compound & system & theory & remark & initial-state energy relative to the isolated neutral dangling bond and gas-phase H$_{2}$ [eV] & saddle-point energy relative to the neutral dangling bond and H$_{2}$ at infinite separation [eV] & formation energy of the final state from the neutral dangling bond and gas-phase H$_{2}$ [eV] & energy of the separated products relative to the separated reactants [eV] \\
\hline
near-interface Si DB (three O back bonds) in nitrided SiO$_{2}$ on Si(110) & 6.1 Å into the amorphous SiO2 from interface 1, total charge 0, reaction: Si• + H2 → Si-H + H & r2SCAN+rVV10 & one path at one site in one model; the same calculation in HSE06 missed its lab check & -0.11 & 0.35 & 0.28 & 0.43 \\
N dangling bond (backed by two Si) near the interface of Si$_{3}$N$_{4}$ on the polar faces of GaN & 2.7 Å into the amorphous Si3N4 from interface 1, the Ga face, (0001), of GaN against Si3N4, total charge 0, reaction: N• + H2 → N-H + H & hybrid DFT (HSE06) & one path at one site in one model; the bonds that change differ from those named; the released atom ends up bonded, not free; not checked against measurements & 0.92 & 1.35 & -0.69 & -0.22 \\